| Compound | Case | Functional | Remark | Hf d-band center (minority spin, in the conduction band) relative to the valence band maximum [eV] | E_min − E_VBM of the minority-spin Hf d level in the conduction band [eV] | Upper edge of the minority-spin hafnium d level in the conduction band above the valence-band maximum [eV] | Occupancy of the minority-spin Hf d resonance in the conduction band [%] | Share on Hf of the minority-spin Hf d level in the conduction band [%] |
|---|---|---|---|---|---|---|---|---|
| InP (F-43m) with Hf on 3.12% of the In sites (6.1×10²⁰ cm⁻³) | periodic array of neutral dopants, at the undoped r2SCAN+rVV10 lattice, no spin-orbit coupling | r²SCAN | not checked against measurements; dopant states pin the Fermi level, so the carrier count is an estimate | 2.17 | 2.00 | 2.60 | 0.0 | 38 |